manganese(II) chromite (Fd-3m, #227) by Boltzmann equation in r2SCAN -> coherence fraction κ_C/(κ_P + κ_C) at 300 K from r2SCAN BTE calculations 2.00 %, mean relative phonon linewidth at 300 K (r2SCAN) 0.6 %
YCuTe2 (P2/m, #10) by Boltzmann equation in r2SCAN -> coherence fraction κ_C/(κ_P + κ_C) at 300 K from r2SCAN BTE calculations 9.02 %, maximum-to-minimum directional phonon thermal conductivity ratio at 300 K from the r²SCAN functional 1.81, κ_lat along the lowest-conductivity axis (T = 300 K, r²SCAN) 1.32 W m⁻¹ K⁻¹, mean relative phonon linewidth at 300 K (r2SCAN) 3.7 %, BTE-calculated mean phonon thermal conductivity κ_ph at 300 K using the r²SCAN functional 1.82 W m⁻¹ K⁻¹
CdZnS2 (P-4m2) by Boltzmann equation in r2SCAN -> coherence fraction κ_C/(κ_P + κ_C) at 300 K from r2SCAN BTE calculations 0.43 %, r2SCAN Boltzmann-transport lattice thermal conductivity anisotropy (highest/lowest direction) at 300 K 1.09, κ_lat along the lowest-conductivity axis (T = 300 K, r²SCAN) 13.3 W m⁻¹ K⁻¹, mean relative spectral width of the phonon modes at 300 K from Boltzmann transport theory at the r²SCAN level 1.11 %, BTE-calculated mean phonon thermal conductivity κ_ph at 300 K using the r²SCAN functional 14.08 W m⁻¹ K⁻¹
La2InO2 (I4/mmm, #139) by Boltzmann equation in r2SCAN -> coherence fraction κ_C/(κ_P + κ_C) at 300 K from r2SCAN BTE calculations 2.39 %, mean relative phonon linewidth at 300 K (r2SCAN) 2.6 %
Ba2CrNbO6 (P63/mmc, #194) by Boltzmann equation in r2SCAN -> coherence fraction κ_C/(κ_P + κ_C) at 300 K from r2SCAN BTE calculations 9.59 %, mean relative phonon linewidth at 300 K (r2SCAN) 1.6 %
MgIn2Te4 (I-4) by Boltzmann equation in r2SCAN+rVV10 -> coherence fraction κ_C/(κ_P + κ_C) at 300 K from r2SCAN BTE calculations 1.35 %, r2SCAN Boltzmann-transport lattice thermal conductivity anisotropy (highest/lowest direction) at 300 K 1.21, κ_lat along the lowest-conductivity axis (T = 300 K, BTE, r²SCAN) 2.62 W m⁻¹ K⁻¹, mean relative spectral width of the phonon modes at 300 K from Boltzmann transport theory at the r²SCAN level 1.09 %, BTE-calculated mean phonon thermal conductivity κ_ph at 300 K using the r²SCAN functional 2.80 W m⁻¹ K⁻¹
Th2N2S (P-3m1, #164) by Boltzmann equation in r2SCAN -> coherence fraction κ_C/(κ_P + κ_C) at 300 K from r2SCAN BTE calculations 0.00 %, r2SCAN Boltzmann-transport lattice thermal conductivity anisotropy (highest/lowest direction) at 300 K 1.93, κ_lat along the lowest-conductivity axis (T = 300 K, BTE, r²SCAN) 10.51 W m⁻¹ K⁻¹, mean relative phonon linewidth at 300 K (r2SCAN) 0.8 %, lattice thermal conductivity (κ_xx + κ_yy + κ_zz)/3 at 300 K in r2SCAN 17.02 W m⁻¹ K⁻¹
Y2Be2GeO7 (P-421m, #113) by Boltzmann equation in r2SCAN -> coherence fraction κ_C/(κ_P + κ_C) at 300 K from r2SCAN BTE calculations 10.04 %, r2SCAN Boltzmann-transport lattice thermal conductivity anisotropy (highest/lowest direction) at 300 K 1.16, κ_lat along the lowest-conductivity axis (T = 300 K, BTE, r²SCAN) 4.97 W m⁻¹ K⁻¹, mean relative spectral width of the phonon modes at 300 K from Boltzmann transport theory at the r²SCAN level 2.10 %, lattice thermal conductivity (κ_xx + κ_yy + κ_zz)/3 at 300 K in r2SCAN 5.24 W m⁻¹ K⁻¹
Ag2ZnSiSe3S (Cm) by Boltzmann equation in r2SCAN -> coherence fraction κ_C/(κ_P + κ_C) at 300 K from r2SCAN BTE calculations 22.66 %, r2SCAN Boltzmann-transport lattice thermal conductivity anisotropy (highest/lowest direction) at 300 K 1.46, κ_lat along the lowest-conductivity axis (T = 300 K, BTE, r²SCAN) 0.55 W m⁻¹ K⁻¹, mean relative spectral width of the phonon modes at 300 K from Boltzmann transport theory at the r²SCAN level 7.23 %, BTE-calculated mean phonon thermal conductivity κ_ph at 300 K using the r²SCAN functional 0.70 W m⁻¹ K⁻¹
Ca3Ga2N4 (C2/c, #15) by Boltzmann equation in r2SCAN -> coherence fraction κ_C/(κ_P + κ_C) at 300 K from r2SCAN BTE calculations 11.45 %, r2SCAN Boltzmann-transport lattice thermal conductivity anisotropy (highest/lowest direction) at 300 K 1.43, κ_lat along the lowest-conductivity axis (T = 300 K, BTE, r²SCAN) 3.98 W m⁻¹ K⁻¹, mean relative spectral width of the phonon modes at 300 K from Boltzmann transport theory at the r²SCAN level 2.32 %, BTE-calculated mean phonon thermal conductivity κ_ph at 300 K using the r²SCAN functional 4.70 W m⁻¹ K⁻¹, isotropically averaged lattice contribution to the thermal conductivity for a crystallite size of 20 nm at 300 K (DFT, r2SCAN) 2.33 W m⁻¹ K⁻¹
Ca2SiSe4 (Pnma) by Boltzmann equation in r2SCAN -> coherence fraction κ_C/(κ_P + κ_C) at 300 K from r2SCAN BTE calculations 8.33 %, r2SCAN Boltzmann-transport lattice thermal conductivity anisotropy (highest/lowest direction) at 300 K 1.88, κ_lat along the lowest-conductivity axis (T = 300 K, r²SCAN) 1.65 W m⁻¹ K⁻¹, mean relative spectral width of the phonon modes at 300 K from Boltzmann transport theory at the r²SCAN level 1.70 %, BTE-calculated mean phonon thermal conductivity κ_ph at 300 K using the r²SCAN functional 2.35 W m⁻¹ K⁻¹
Tl2HfTe3 (P21/m, #11) by Boltzmann equation in r2SCAN+rVV10 -> coherence fraction κ_C/(κ_P + κ_C) at 300 K from r2SCAN BTE calculations 15.26 %, r2SCAN Boltzmann-transport lattice thermal conductivity anisotropy (highest/lowest direction) at 300 K 1.98, κ_lat along the lowest-conductivity axis (T = 300 K, BTE, r²SCAN) 0.42 W m⁻¹ K⁻¹, mean relative spectral width of the phonon modes at 300 K from Boltzmann transport theory at the r²SCAN level 3.93 %, BTE-calculated mean phonon thermal conductivity κ_ph at 300 K using the r²SCAN functional 0.58 W m⁻¹ K⁻¹